First-principles data

DFT-r2SCAN gives a free-standing 1.05 nm diameter [100] nanowire of Al3Hf in I4/mmm (D022 structure, 20 atoms per repeat, as Al15Hf5, 300 K, current along the wire, by projection on atomic spheres) (remark: partly reconstructed from the ideal cut) a fraction of the ballistic conductance carried by undercoordinated atoms of 84.0 %.